Computed values

a V_N–O pair near the Si3N4/Al0.25Ga0.75N heterointerface on the polar faces (3.9 Å into the Al0.25Ga0.75N from interface 1, the metal face, (0001), of Al0.25Ga0.75N against Si3N4) was studied in HSE06 hybrid DFT (remark: one site in one model; not checked against measurements), where its detachment energy of oxygen as a free atom, with the charge state staying at +1 equals 7.80 eV, its detachment energy of oxygen as a free atom, with the charge state staying at 0 equals 6.95 eV, its detachment energy of oxygen as a free atom, with the charge state staying at -1 equals 6.45 eV, its O BE w.r.t. isolated atom (Fermi level at Al0.25Ga0.75N VB maximum, positive = bound) equals 6.52 eV, its binding energy relative to an isolated O atom with the Fermi level at midgap of Al0.25Ga0.75N (positive = bound) equals 7.80 eV and its E_bind(O) (isolated-atom reference, exothermic positive, E_F = E_CBM of Al0.25Ga0.75N) equals 6.65 eV. a wurtzite Ga0.67Sc0.33N(0001) film sandwiched between N-terminated VN(111) electrodes under short-circuit conditions (8 cation planes thick, ordered alloy with zigzag chains of the rarer cation, rock-salt VN strained to fit the film, abrupt single-domain model) was studied in r²SCAN+rVV10 (remark: not checked against measurements; an electrode reconstructed), where its ratio of the out-of-plane polarization in the middle of the film to that of the bulk equals 98 %. WCl5 on hydroxylated bixbyite Y2O3(111) with 3.1 bridging OH per nm² (coverage 0.52 per nm², reacted: split into WCl4 (on O and Y) and Cl (on Y), 1 W-Cl bond opened) was studied in rev-vdW-DF2//r²SCAN+rVV10 (remark: not checked against measurements; other products may be lower), where its reaction energy for chemisorption from the gas, with reaction at the surface (negative = exothermic) equals -4.35 eV. Within r²SCAN+rVV10, the band of the skeletal bend at SiH bonded to two N and O (mixed with the skeletal bend at N bonded to two C, Hf and Si; one mode per cell) at the reacting site after the step Hf-O-H* + SiH(NMe2)3 → Hf-O-SiH(NMe2)2* + HNMe2 (earlier: HfCl4 binds at O-H and loses Cl as HCl, then H2O replaces the grafted group's Cl with OH, releasing HCl (three times)) on hydroxylated α-cristobalite SiO2(101) (single silanols, 4.9 OH/nm²) (1.6 nm² cell) (remark: the product may have lower forms) is found to have a portion of the band attributable to the stated motion of 40 %.